Within DD-PBE0 on HSE06 geometries, Al on Ga's site next to Ca on Ga's site in wurtzite GaN (P63mc) (charge +1, spin 1, about C1 symmetry, nucleus: Ga with 4 N at 1.93 to 1.96 Å, 1.96 Å from the atom with the most spin) (remark: the isotropic part lacks core polarization) is found to have a ⁶⁹Ga isotropic hyperfine coupling of -48.4 MHz and a ⁶⁹Ga anisotropic hyperfine parameter b (A∥ = a + 2b) of 1.17 MHz.